First-principles data

Compound & System & Functional & Remark & Result \\
\hline
substitutional I at the Al site 2.2 Å below the Al/Ir-terminated IrAl(110) surface & - & RPBE on rescaled rev-vdW-DF2 geometries & the same calculation in rev-vdW-DF2 missed its lab check on pure metals; metastable, as the impurity lies over 1 eV lower away from the site & incorporation energy of I in place of Al (I supplied by gaseous HI minus ½ H2, displaced atom going to crystalline Al) 6.63 eV; energy change on moving the impurity to this site from an equivalent site 4.4 Å below the surface -1.04 eV \\
F-doped Pt(111) (one substitutional dopant, site 2.3 Å below the surface) & - & BEEF-vdW on rescaled rev-vdW-DF2 geometries & the same calculation in rev-vdW-DF2 missed its lab check on pure metals & incorporation energy of F in place of Pt (F supplied by gaseous HF minus ½ H2, displaced atom going to crystalline Pt) 2.76 eV; energy change on moving the impurity to this site from an equivalent site 4.6 Å below the surface -0.14 eV \\
substitutional In at the Ni site 4.0 Å below the Ni/Si-terminated NiSi(111) surface & b < a < c setting & BEEF-vdW on rescaled rev-vdW-DF2 geometries & the same calculation in rev-vdW-DF2 missed its lab check on pure metals; metastable, as a structure with a displaced host atom lies over 1 eV lower & ΔE for host + InH3(g) → host with In replacing one Ni + 3/2 H2(g) + Ni(s, ferromagnetic) 1.55 eV \\
substitutional Al at the Si site 5.0 Å below the Si/Ti-terminated TiSi(210) surface & axes b < c < a & r²SCAN+rVV10 on rescaled rev-vdW-DF2 geometries & the same calculation in rev-vdW-DF2 missed its lab check on pure metals & substitution energy E_sub (Al on the Si site, elemental solid reference states) 0.96 eV \\
Hf in place of one Al atom in the top plane of the Al/Sc-terminated Al3Sc(111) surface & - & rev-vdW-DF2 & this method missed its lab check on pure metals & substitution energy E_sub (Hf on the Al site, elemental solid reference states) 1.16 eV; energy change on moving the impurity to this site from an equivalent site 4.9 Å below the surface -0.02 eV \\
Si-doped Nb(110) (one substitutional dopant, site 2.2 Å below the surface) & - & RPBE on rescaled rev-vdW-DF2 geometries & the same calculation in rev-vdW-DF2 missed its lab check on pure metals & substitution energy E_sub (Si on the Nb site, elemental solid reference states) -0.70 eV; energy change on moving the impurity to this site from an equivalent site 4.6 Å below the surface 0.33 eV \\
γ-TiAl(110) slab with one Pt-for-Al substitution 5.5 Å from its Al-terminated surface & orientation given in four-atom-cell notation & rev-vdW-DF2 & this method missed its lab check on pure metals & substitution energy E_sub (Pt on the Al site, elemental solid reference states) -1.20 eV \\
hafnium incorporated at one Si lattice site 4.5 Å beneath the IrSi(011) surface (Si-terminated) & b < a < c setting & BEEF-vdW on rescaled rev-vdW-DF2 geometries & the same calculation in rev-vdW-DF2 missed its lab check on pure metals; a whole plane shifted sideways, so it may depend on the slab's size & substitution energy E_sub (Hf on the Si site, elemental solid reference states) 0.47 eV \\
N-doped Ir(100) (one substitutional dopant, site 3.8 Å below the surface) & relaxed N position: off-site & rev-vdW-DF2 & this method missed its lab check on pure metals; the real surface reconstructs, unlike this one & formation energy of substitutional N at the Ir site relative to NH3(g) − 3/2 H2(g) and Ir(s) 4.72 eV \\
Hf incorporated at one Si lattice site in the surface plane of CoSi(100) with mixed Co–Si termination & - & r²SCAN+rVV10 on rescaled rev-vdW-DF2 geometries & the same calculation in rev-vdW-DF2 missed its lab check on pure metals; the slab may have a lower magnetic state; the clean slab may be magnetic & substitution energy E_sub (Hf on the Si site, elemental solid reference states) 0.23 eV \\
Hf substituting for one Ru atom 2.3 Å beneath the stepped Ru(10-15) surface & - & BEEF-vdW on rescaled rev-vdW-DF2 geometries & the same calculation in rev-vdW-DF2 missed its lab check on pure metals & substitution energy E_sub (Hf on the Ru site, elemental solid reference states) -1.18 eV; energy change on moving the impurity to this site from an equivalent site 3.9 Å below the surface -0.23 eV \\
N_Si defect in the terminating Si plane of the C54 TiSi2(111) surface & lattice constants ordered a < b < c, nitrogen displaced from the site upon relaxation & RPBE on rescaled rev-vdW-DF2 geometries & the same calculation in rev-vdW-DF2 missed its lab check on pure metals; the clean surface is partly reconstructed & formation energy of substitutional N at the Si site relative to NH3(g) − 3/2 H2(g) and Si(s) 0.77 eV \\
O substituting for one Cu atom in the first layer of the Cu(110) surface & relaxed O position: off-site & r²SCAN+rVV10 on rescaled rev-vdW-DF2 geometries & the same calculation in rev-vdW-DF2 missed its lab check on pure metals; metastable, as the impurity lies lower away from the site & substitution energy of O for Cu (O referenced to gas-phase H2O minus H2, Cu to solid Cu) 1.17 eV; energy change on moving the impurity to this site from an equivalent site 3.7 Å below the surface -1.43 eV \\
In-doped Rh(110) (one substitutional dopant, site 4.0 Å below the surface) & - & RPBE on rescaled rev-vdW-DF2 geometries & the same calculation in rev-vdW-DF2 missed its lab check on pure metals & formation energy of substitutional In at the Rh site relative to InH3(g) − 3/2 H2(g) and Rh(s) -1.98 eV; energy change on moving the impurity to this site from an equivalent site 5.2 Å below the surface -0.09 eV \\
Cu substituting for W in amorphous W39Si23N38 & averaged over sites & r2SCAN & not checked against measurements; a learned potential made the glass & formation energy of the substitutional atom, bulk Cu and W references 0.42 eV \\
Al in place of one Mo atom 0.7 Å below the Mo(111) surface & - & r²SCAN+rVV10 on rescaled rev-vdW-DF2 geometries & the same calculation in rev-vdW-DF2 missed its lab check on pure metals & substitution energy E_sub (Al on the Mo site, elemental solid reference states) -0.81 eV; energy change on moving the impurity to this site from an equivalent site 5.2 Å below the surface -0.70 eV \\